Q: What does HSE06 give for Ta2Ru3Al (Cmmm)?
A: The density of states N(E) averaged over approximately E_F ± 0.2 eV is 0.444 states/eV per atom.

Task: estimate the PBEsol+SOC result for Nb2SnS6 (P-3m1, #164).
Answer: density of states N(E) averaged over approximately E_F ± 0.2 eV 0.486 states/eV per atom

Task: estimate the LDA result for WRh2Al (P4/mmm) (remark: doubtful: the average over energy may be far from the value at the Fermi level itself, and can even change the other way).
Answer: density of states N(E) averaged over approximately E_F ± 0.2 eV 0.320 states/eV per atom and avg. Fermi velocity v_F 5.843 10⁵ m/s

Task: estimate the PBEsol result for SrCaMg4Si2Sn2 (Amm2, #38) (in the SrCaMg4Ga2Sn2 lattice).
Answer: density of states N(E) averaged over approximately E_F ± 0.2 eV 0.406 states/eV per atom

Task: estimate the HISS result for TiZrGe (Pmm2, #25).
Answer: density of states N(E) averaged over approximately E_F ± 0.2 eV 0.545 states/eV per atom

Task: estimate the r²SCAN+rVV10 result for strontium monosilicide (Pnma, #62).
Answer: density of states N(E) averaged over approximately E_F ± 0.2 eV 0.254 states/eV per atom

Task: estimate the r²SCAN+SOC result for Ta3Ti2W (Cmmm, #65).
Answer: density of states N(E) averaged over approximately E_F ± 0.2 eV 1.202 states/eV per atom

Q: What does HSE12s+SOC give for Hf4C2AsSe (P-6m2)?
A: The density of states N(E) averaged over approximately E_F ± 0.2 eV is 0.283 states/eV per atom.

Task: estimate the LDA result for Hf2TaW2N5 (P3m1, #156) (in the Ti2TaW2N5 lattice).
Answer: density of states N(E) averaged over approximately E_F ± 0.2 eV 0.234 states/eV per atom

Task: estimate the r²SCAN result for InGa3P2Sb2 (P3m1, #156) (+3% (0001) biaxial strain).
Answer: density of states N(E) averaged over approximately E_F ± 0.2 eV 0.037 states/eV per atom, strain energy 19.58 meV per atom and average in-plane stress (σ_xx + σ_yy)/2 (tensile > 0) 3.824 GPa

Q: What does MS2 give for MgLaPd2Si (I-4m2, #119) (in the MgLaPd2Ga lattice)?
A: The density of states N(E) averaged over approximately E_F ± 0.2 eV is 0.716 states/eV per atom.

Task: estimate the LDA result for CdPdAu6 (I4/mmm, #139) (pressure: 2 GPa) (remark: doubtful).
Answer: density of states N(E) averaged over approximately E_F ± 0.2 eV 0.283 states/eV per atom